At the r²SCAN+rVV10 level, CaPuCl<sub>6</sub> [R-3, rhombohedral] shows a m<sub>e</sub>* along c of 18 mₑ.